Simulation summary

formula & space group & system & theory & result \\
\hline
double perovskite Rb$_2$NaInF$_6$ & - & - & RS-DDH & computed widest gap near the Fermi level 10.74 eV; computed gap between filled and empty levels 10.74 eV \\
Ta3As & I-4 & - & GGA-PBEsol & density of states within about 0.4 eV of the Fermi level 0.605 states/eV per atom \\
Al3 Ge2 La1 & P6$_3$/mmc & - & HSE06 & density of states within about 0.4 eV of the Fermi level 0.328 states/eV per atom \\
In1 Ni5 V1 & P4/mmm & neutral vanadium-on-nickel antisite (10-fold site), simulation box of 28 atoms & GGA-PBEsol & density of states within about 0.4 eV of the Fermi level 0.747 states/eV per atom; spin polarisation near the Fermi level 2.02 %; net spin moment of the cell 1.856 μB; largest spin moment on one atom 0.935 μB \\